{"compound": "wurtzite SiC", "method": "DFT-r2SCAN", "remark": "doubtful: it includes the strain energy of another functional's geometry", "total-energy difference E − E_R3m [meV per atom]": 3.96}